Calculated properties

## gas-phase reaction Al(N(CH3)2)2(CH3) → Al(N(CH3)2)2 + CH3
r2SCAN+rVV10//PBE0-D3(BJ) results
remark: not checked against measurements
ΔH_298K of reaction: 324.7 kJ/mol

## protonolysis reaction WOCl4(g) + N2H4(g) → WO(NH2NH)Cl3(g) + HCl(g)
r2SCAN-D4//ωB97X-D3(BJ) results
remark: the same calculation in ωB97M-V missed its lab check on transition metals' reaction enthalpies
298 K reaction enthalpy: -26.0 kJ/mol

## the gas-phase reaction CH3N(CH3)CH2CHNCH3 → CH3NCHCH2 + N(CH3)2
ωB97M-V//PBE0-D3(BJ) in PySCF results
remark: not checked against measurements
ΔH_298K of reaction: 279.0 kJ/mol

## the gas-phase reaction SnMe3(OiPr) → SnHMe3 + Me2CO
PBE0-D3(BJ) results
remark: not checked against measurements
ΔH_298K for the reaction: 81.4 kJ/mol
reaction entropy change at 298 K, 1 bar: 167 J/(mol K)

## gas-phase reaction Ir(Me-amd)(cod) + H2 → IrH(cod) + HMe-amd, Me-amd: N,N'-dimethylacetamidinato, cod: 1,5-cyclooctadiene
PBE0-D3(BJ) results
remark: not checked against measurements
ΔH_298K for the reaction: 159.6 kJ/mol
reaction entropy change at 298 K, 1 bar: 70 J/(mol K)

## gas-phase reaction RhH(CO)4 → Rh(CO)4 + H
r2SCAN-D4//PBE0-D3(BJ) results
remark: not checked against measurements
ΔH_298K of reaction: 275.2 kJ/mol

## gas-phase reaction SiCl4 + H2S → SiCl3(SH) + HCl
r2SCAN-D4//PBE0-D3(BJ) results
remark: not checked against measurements
ΔH_298K for the reaction: 31.8 kJ/mol

## gas-phase reaction InCl2(NEt2) → InCl2(NHEt) + C2H4
ωB97M-V//PBE0-D3(BJ) results
remark: not checked against measurements
ΔH_298K for the reaction: 76.8 kJ/mol
free energy change ΔG for the reaction at 298 K, 1 bar: 28 kJ/mol
free energy change ΔG for the reaction at 500 K, 1 bar: -7 kJ/mol
free energy change ΔG for the reaction at 700 K, 1 bar: -41 kJ/mol

## gas-phase reaction HfCpCl3 + Si(OCH3)(OSiH3)3 → Hf(CH3O)Cl3 + Si(OSiH3)3(cyclo[CHCHCHCHCH]), second reactant: a molecular model of a methoxy group; surface modeled: silica
ωB97M-V//ωB97X-D3(BJ) results
remark: not checked against measurements
298 K reaction enthalpy: 101.5 kJ/mol
ΔrG(100 °C, 1 bar): 106.5 kJ/mol
ΔrG(200 °C, 1 bar): 107.6 kJ/mol
ΔrG(300 °C, 1 bar): 108.6 kJ/mol
ΔrG(400 °C, 1 bar): 109.6 kJ/mol

## the gas-phase reaction SiH2(NEt2)2 → SiH(NEt2) + HNEt2
ωB97M(2)//PBE0-D3(BJ) results
remark: not checked against measurements
ΔH_298K for the reaction: 202.5 kJ/mol

## the gas-phase reaction RuCl2(CO)3 → RuCl2(CO)2 + CO
RPBE//PBE0-D3(BJ) results
remark: not checked against measurements
ΔH_298K of reaction: 107.8 kJ/mol

## gas-phase reaction ZrCl3(StBu) → ZrCl3(SH) + Me2C=CH2
PBE0-D3(BJ) results
remark: not checked against measurements
ΔH_298K for the reaction: 88.1 kJ/mol
reaction entropy change at 298 K, 1 bar: 193 J/(mol K)